{"formula": "monoclinic Ac2Fe2Si2C", "sg": "C2/m, No. 12", "xc": "r2SCAN", "orbital-resolved DOS at EF for Ac 6d (eV⁻¹ per Ac atom)": 0.16, "orbital-resolved DOS at EF for Ac 5f (eV⁻¹ per Ac atom)": 0.038, "orbital-resolved DOS at EF for Fe 3d (eV⁻¹ per Fe atom)": 0.26, "orbital-resolved DOS at EF for Si 3p (eV⁻¹ per Si atom)": 0.094, "orbital-resolved DOS at EF for C 2p (eV⁻¹ per C atom)": 0.045}
{"formula": "monoclinic Sr2FeRh2", "sg": "C2/c, No. 15", "xc": "r2SCAN", "ρλ figure of merit along the worst transport axis [×10⁻¹⁶ Ω m²]": 80.9}
{"formula": "cubic LiLuPdSi", "sg": "F-43m, No. 216", "xc": "r2SCAN", "E above hull [meV atom⁻¹]": 54, "atomization energy per atom [eV/atom]": 4.39, "density ρ [g/cm³]": 8.28}
{"formula": "monoclinic Ti5S2", "sg": "C2/c, No. 15", "xc": "r2SCAN", "abs. cross section per particle volume (small sphere in water, 400–700 nm) [μm²/μm³]": 15, "abs. cross section per particle volume (small sphere in water, 700–1350 nm) [μm²/μm³]": 4.5}
{"formula": "BaAg2SiTe4", "sg": "I222", "xc": "r2SCAN+rVV10", "DOS(EF) [per eV per atom]": 0.019}
{"formula": "monoclinic Er2CoGe2", "sg": "C2/m, No. 12", "xc": "r2SCAN", "shear modulus G [GPa]": 62.0, "tensile modulus [GPa]": 153, "Poisson's ratio σ": 0.24, "density ρ [g/cm³]": 9.39, "K [GPa]": 96.4, "universal anisotropy index A^U": 0.16}
{"formula": "tetragonal La2Ir4ZnP3", "sg": "P-4m2, No. 115", "xc": "r2SCAN", "Bader partial charge averaged over La sites [e]": 1.61, "Bader partial charge averaged over Ir sites [e]": -0.70, "Bader partial charge averaged over Zn sites [e]": 0.40, "Bader partial charge averaged over P sites [e]": -0.28}
{"formula": "orthorhombic K2GaI3", "sg": "Immm, No. 71", "xc": "r2SCAN+rVV10", "volume per atom [A^3/atom]": 40}
{"formula": "triclinic NiV3S6", "sg": "P-1, No. 2", "xc": "r2SCAN", "magnetic moment [μB per atom]": 0.3}
{"formula": "tetragonal Y3CuGa12", "sg": "P4/mmm, No. 123", "xc": "r2SCAN", "Bader partial charge averaged over Y sites [e]": 1.50, "Bader partial charge averaged over Cu sites [e]": -0.10, "Bader partial charge averaged over Ga sites [e]": -0.37}
{"formula": "tetragonal RaLaMgRuO6", "sg": "I-4, No. 82", "xc": "r2SCAN", "zz component of the Ra electric-field-gradient tensor in its principal axis system [×10²¹ V/m²]": -11.9, "Ra quadrupolar asymmetry parameter ηQ": 0.11, "zz component of the La electric-field-gradient tensor in its principal axis system [×10²¹ V/m²]": -10.9, "La quadrupolar asymmetry parameter ηQ": 0.02, "magnitude of CQ(La) [MHz]": 54.5, "max. NQR freq. (La) [MHz]": 11.7}
{"formula": "SrPdPt4", "sg": "P-6m2", "xc": "r2SCAN", "volume per atom [A^3/atom]": 19}